Computed values

| Crystal | Symmetry | System | Functional | Remark | Highest power factor normalised by the relaxation time at 300 K [×10¹⁰ W/(m K² s)] | Highest power factor normalised by the relaxation time at 600 K [×10¹⁰ W/(m K² s)] | Highest power factor normalised by the relaxation time at 900 K [×10¹⁰ W/(m K² s)] |
|---|---|---|---|---|---|---|---|
| HoBi | Fm-3m | electrons | r²SCAN + spin-orbit coupling | The undoped crystal's own electrons and holes change the coefficient by 10 μV/K or more up to 10²¹ per cm³ at 300 K, up to 10²¹ at 600 K and up to 10²¹ at 900 K, and the second set's often at heavier doping and lower temperature too. Those values hang on the overlap, and on giving electrons and holes the same relaxation time. r2SCAN can close a real gap. In the DFT code and without spin-orbit coupling, HSE06 gives these bands no gap | 1.2 | 4.7 | 9.9 |
| SrCl2·2H2O | C2/c | holes in the valence band | r²SCAN + spin-orbit coupling | - | 11 | 18 | 20 |
| Zn2PdO4 | Imma | holes in the valence band | r²SCAN + spin-orbit coupling | The undoped crystal's own electrons and holes change the coefficient by 10 μV/K or more up to 10¹⁸ per cm³ at 300 K, up to 10²⁰ at 600 K and up to 10²⁰ at 900 K, and the second set's often at heavier doping and lower temperature too. Those values, of which some even have their sign reversed, hang on the gap, and on giving electrons and holes the same relaxation time. r2SCAN usually makes a gap too narrow. HSE06 gives these bands a gap of 1.53 eV | 6.9 | 20 | 33 |
| β-strontium cyanamide | R-3m | holes in the valence band | r²SCAN + spin-orbit coupling | - | 13 | 44 | 68 |